* ZrGe2 (010) [Cmcm]/BaCO3 (101) [Pnma]: r2SCAN+rVV10 with HSE06 band edges (remark: this method failed a lab check: a barrier's change between two metals on one substrate) φBn 1.34 eV, φBp 4.92 eV
* HfSi (110) [Pnma]/HoNiSb (110) [F-43m]: r2SCAN+rVV10 with HSE06 band edges (remark: this method failed a lab check: a barrier's change between two metals on one substrate; 4f levels left out) φBn 0.07 eV, φBp 0.34 eV
* TmIn3 (110) [Pm-3m]/BaCu2Se2 (001) [Pnma]: r2SCAN+rVV10 with HSE06 band edges (remark: this method failed a lab check: a barrier's change between two metals on one substrate; 4f levels left out) φBn 1.10 eV, φBp 0.59 eV
* Zn (0001)/SrO-terminated SrTiO3 (001) interface: r2SCAN+rVV10 with HSE06 band edges φBn 0.72 eV
* LuB2–GaN (10-10) interface: r2SCAN with HSE06 band edges (remark: this method failed its lab check) φBn 0.80 eV, φBp 2.35 eV
* GaN–Nb0.7Pr0.3O1.6N0.4 interface: r2SCAN with hybrid band edges (remark: a learned potential made the glass; this method failed a lab check: barrier for electrons; 4f levels left out) conduction band discontinuity (Nb0.7Pr0.3O1.6N0.4 relative to GaN) 0.724 eV
* monolayer GaS/1T-TaS2: r2SCAN+rVV10 with HSE06 band edges (remark: this method failed a lab check: a barrier's change between two contacts, against spectra) φBn 1.655 eV, φBp 1.619 eV
* Ti3B4 (001) [Immm]/P (010) [Cmce]: r2SCAN+rVV10 with HSE06 band edges (remark: this method failed a lab check: a barrier's change between two metals on one substrate) φBn 0.35 eV, φBp 0.04 eV
* Tl (0001)/La2SiO5 (100) interface: r2SCAN+rVV10 with HSE06 band edges φBn 2.53 eV
* amorphous Ga0.6Al0.4O1.5 on monolayer MoTe2: r2SCAN with hybrid band edges (remark: a learned potential made the glass; this method failed its lab check) conduction band discontinuity (Ga0.6Al0.4O1.5 relative to MoTe2) 0.265 eV, valence band discontinuity (barrier for holes) 3.745 eV
* LaPb3 on GaAs(001): r2SCAN with HSE06 band edges (remark: this method failed its lab check) φBn 0.31 eV, φBp 0.91 eV
* Au5Sn–AlN (10-10) interface: r2SCAN with HSE06 band edges (remark: this method failed its lab check) φBn 2.89 eV, φBp 2.72 eV
* IrGa on In2AsP(001): r2SCAN with HSE06 band edges (remark: this method failed its lab check) φBn -0.23 eV, φBp 0.99 eV
* Hf2Au–F-terminated diamond (001) interface: r2SCAN with HSE06 band edges (remark: this method failed its lab check) φBn 1.38 eV, φBp 3.91 eV
* ScNi2Ga–CdZnTe2 (001) interface: r2SCAN with HSE06 band edges (remark: this method failed its lab check) φBn 0.25 eV, φBp 1.23 eV
* Pt–diamond (111) interface: r2SCAN with HSE06 band edges (remark: this method failed its lab check) φBn 4.37 eV, φBp 0.93 eV [expt.: Pt on C (diamond): Schottky barrier for holes 2 eV (film, boron-doped, oxidised surface)]